According to r2SCAN, orthorhombic SnSiGeC (#25) has a N(E) within ~0.4 eV of EF of 0.282 states/eV per atom.

At the PET-MAD-S 1.6 (machine-learned potential) level, the (11-20) face of rhombohedral Zn5S3Se2 (#160) (3.9 Å film) shows a specific surface energy of 0.39 J/m2.

According to PBEsol, the (101) face of tetragonal NiIn2 (#140) (10.5 Å film) has an electron work function of 4.08 eV.

At the PBE level, the (001) face of orthorhombic Ta2VC3 (#71) (18.5 Å film) shows an electron work function of 4.15 eV.

According to PBEsol, the (001) face of orthorhombic Pb3SSe2 (#71) (6.4 Å film) has an electron work function of 4.46 eV.

At the PBEsol level, the (110) face of orthorhombic Fe2PtPd (#47) (4.3 Å film) shows a specific surface energy of 2.01 J/m2.

According to HSE06, the (110) face of zinc-blende SiGe (7.9 Å film, hydrogen-capped) has a calculated band-gap energy of 1.98 eV. Measurements on Si0.5Ge0.5 (alloy, amorphous) find an optical gap of 1.45 eV (film, hydrogenated a-Si,Ge:H, about 50 at.% Ge, glow discharge, Tauc plot).

According to r2SCAN+D3(BJ), tetragonal Si4C2SnGe (#82) has a cell volume per atom of 15.8 Å^3/atom.

At the PET-MAD-S 1.6 (machine-learned potential) level, a neutral Ge vacancy in simple cubic Ge (Pm-3m) (32-atom cell, from the pure elements) shows an energy of formation of 0.58 eV. Experiment gives Ge (Fd-3m) a vacancy formation energy of 2.01 eV (from quenched-in thermal acceptors, quenching and annealing).

At the r2SCAN level, the In_Sn defect in rhombohedral HfSn3S8 (#166) (1 in 6) shows a substitution energy E_sub of 0.56 eV.

According to rev-vdW-DF2, a nanosheet of orthorhombic GeS (2 layers) (remark: doubtful) has an effective mass of electrons of 1.27 m_0.

At the PBEsol level, the W_Nb defect (site 3 of 3) in orthorhombic NbMo (#35) (8.33% W) shows a N(E) within ~0.4 eV of EF of 0.666 states/eV per atom.